We ran r²SCAN-D4/SMD//B3LYP-D4 with no outer waters on the aqueous equilibrium [Cu(H2O)6]²⁺ + NO3⁻ ⇌ [Cu(NO3)(H2O)5]⁺ + H2O (ligand, in any protonation state: nitrate) (remark: the same calculation in ωB97M-V/SMD missed its lab check; the method's mean absolute error on like measurements is 8.8 log units) and found that its log10 of the binding constant at 25 °C is 3.8.

When the aqueous equilibrium [Ce(H2O)8]³⁺ + Cl⁻ ⇌ [CeCl(H2O)7]²⁺ + H2O is calculated with LC-ωPBE-D3(BJ)/SMD//B3LYP-D4 with no outer waters (remark: the same calculation in ωB97M-V/SMD missed its lab check; the method's mean absolute error on like measurements is 8.8 log units), the log10 of the binding constant at 25 °C is 6.0.

When [Fe(H2O)6]^3+ + S2O3^2- = [Fe(S2O3)(H2O)5]^+ + H2O (aqueous) (ligand, in any protonation state: thiosulfate) is calculated with PBE0-D3(BJ)/SMD//B3LYP-D4 with 12 explicit outer waters (remark: the same calculation in ωB97M-V/SMD missed its lab check; the method's mean absolute error on like measurements is 2.2 log units), the log10 of the binding constant at 25 °C is 5.5.

We ran PBE0-D3(BJ)/SMD//B3LYP-D4 with no outer waters on the aqueous equilibrium [Pd(H2O)4]²⁺ + C3H3N2⁻ ⇌ [Pd(C3H4N2)(OH)(H2O)2]⁺ + H2O (ligand, in any protonation state: imidazole) (remark: the same calculation in ωB97M-V/SMD missed its lab check; the method's mean absolute error on like measurements is 8.8 log units) and found that its log10 of the binding constant at 25 °C is 32.9.